Compound  Symmetry  Theory  Result
Hf2Pd9Cu  P4/mmm, #123  r²SCAN  ε_2^inter(3 eV) 17; ε_2^inter(5 eV) 7.9
NaTl  Fd-3m, #227  r²SCAN  shortest Na–Na distance 3.24 Å; shortest Tl–Tl distance 3.24 Å
TlAgPuTe3  Cmcm, #63  r²SCAN+rVV10  hole eff. mass (a direction) 1.2 m_0; hole mass along the b-axis 2.0 m_0; c-axis hole mass m_h,c 9.4 m_0
C13H14Cl2CoN2  P21/m  r²SCAN+rVV10  Pugh's ductility index (B/G) 3.88; P-wave velocity V_P 3.17 km s⁻¹; shear wave velocity 1.39 km s⁻¹; mean sound speed 1.57 km s⁻¹; Debye characteristic temperature 215 K; minimum lattice thermal conductivity 0.70 W m⁻¹ K⁻¹